Calculated properties

1. atomic Si on the Al/Ru-terminated RuAl(110) surface, 1.3 Si atoms/nm², most stable site: BEEF-vdW on rescaled rev-vdW-DF2 geometries (remark: the same calculation in rev-vdW-DF2 missed its lab check on pure metals) adsorption energy (Si taken from solid Si, negative if exothermic) -0.98 eV
2. atomic S on the Si/Ti-terminated C54-TiSi2(131) surface, axes a < b < c, 1.4 S atoms/nm², most stable site: rev-vdW-DF2 (remark: this method missed its lab check on pure metals) adsorption energy (S taken from gaseous H2S minus H2, negative if exothermic) -2.36 eV